First-principles data

Q: What does GFN1-xTB (tight binding) give for zinc-blende BeSe (F-43m) (-1% biaxial strain in the (111) plane)?
A: The ΔE vs. the undeformed cell is 2.447 meV per atom and the average in-plane stress (σxx + σyy)/2 (tensile > 0) is -2.369 GPa.

Task: estimate the r2SCAN+D3(BJ) result for ordered Hf0.5Zr0.25Ti0.25Se2 (P2) (+1.6% biaxial strain in the (100) plane).
Answer: ΔE vs. the undeformed cell 5.242 meV per atom and average in-plane stress (σxx + σyy)/2 (tensile > 0) 2.193 GPa

Task: estimate the SevenNet-l3i5 (machine-learned potential) result for Ru3Pt (Imm2) (+1.5% shear strain between [100] and [010]).
Answer: ΔE vs. the undeformed cell 0.697 meV per atom and tangential stress 1.034 GPa

Task: estimate the PET-MAD-S 1.6 (machine-learned potential) result for tungsten diarsenide (C2/m) (+1.2% biaxial strain in the (100) plane).
Answer: ΔE vs. the undeformed cell 3.449 meV per atom and average in-plane stress (σxx + σyy)/2 (tensile > 0) 2.748 GPa

Q: What does PET-MAD-S 1.6 (machine-learned potential) give for Ba2Sr4N3H3 (C2/m) (+1% biaxial strain in the (010) plane)?
A: The ΔE vs. the undeformed cell is 0.955 meV per atom and the average in-plane stress (σxx + σyy)/2 (tensile > 0) is 0.725 GPa.

Q: What does TM give for Mg2PbCl6 (P-31m) (-1.5% biaxial strain in the (0001) plane)?
A: The ΔE vs. the undeformed cell is 2.328 meV per atom and the average in-plane stress (σxx + σyy)/2 (tensile > 0) is -0.958 GPa.

Task: estimate the PET-MAD-S 1.6 (machine-learned potential) result for ordered SnS0.2Te0.8 (Imm2) (-1.5% biaxial strain in the (100) plane).
Answer: ΔE vs. the undeformed cell 2.822 meV per atom and average in-plane stress (σxx + σyy)/2 (tensile > 0) -1.002 GPa

Q: What does PET-OMat-S (machine-learned potential) give for Ag3TeSe4 (Cmmm) (+1% uniaxial strain along [001], other dimensions held) (remark: doubtful: the cells may differ in a second way, such as a distortion that only some of them made, so their differences needn't come from the stated change)?
A: The ΔE vs. the undeformed cell is -4.783 meV per atom and the uniaxial stress (tension positive) is 0.628 GPa.

Task: estimate the MACE-MPA-0 (machine-learned potential) result for Pd3S (Cmcm) (+1% biaxial strain in the (010) plane).
Answer: ΔE vs. the undeformed cell 1.322 meV per atom and average in-plane stress (σxx + σyy)/2 (tensile > 0) 1.297 GPa

Q: What does MACE-MPA-0 (machine-learned potential) give for Rb3TcO4 (I-42m) (+2% uniaxial strain along [100], other dimensions held)?
A: The ΔE vs. the undeformed cell is 1.572 meV per atom and the uniaxial stress (tension positive) is 1.079 GPa.

Task: estimate the MACE-MPA-0 (machine-learned potential) result for Ca2Au2Ga3Al (Cm) (+3.6% uniaxial strain along [100]).
Answer: ΔE vs. the undeformed cell 6.748 meV per atom and uniaxial stress (tension positive) 2.873 GPa

Q: What does DFT (PBEsol) give for ordered CdHf0.5Ti0.5O3 (R3) (+3% uniaxial strain along [0001])?
A: The ΔE vs. the undeformed cell is 4.767 meV per atom and the uniaxial stress (tension positive) is 4.385 GPa.

Q: What does DFT (PBEsol) give for NaNbWO6 (P-421m) (+0.5% biaxial strain in the (001) plane)?
A: The ΔE vs. the undeformed cell is 0.458 meV per atom and the average in-plane stress (σxx + σyy)/2 (tensile > 0) is 1.362 GPa.

Task: estimate the r2SCAN meta-GGA result for AuSi2 (Pbca) (+4.5% shear strain between [100] and [001]).
Answer: ΔE vs. the undeformed cell 6.201 meV per atom and tangential stress 2.506 GPa

Q: What does PET-OMAD-S (machine-learned potential) give for Ru5RhPt2 (P3m1) (+0.75% uniaxial strain along [11-20])?
A: The ΔE vs. the undeformed cell is 1.004 meV per atom and the uniaxial stress (tension positive) is 3.057 GPa.

Task: estimate the PET-OMat-S (machine-learned potential) result for HfTiAu2 (C2/m) (+2.4% uniaxial strain along [100]).
Answer: ΔE vs. the undeformed cell 4.005 meV per atom and uniaxial stress (tension positive) 2.965 GPa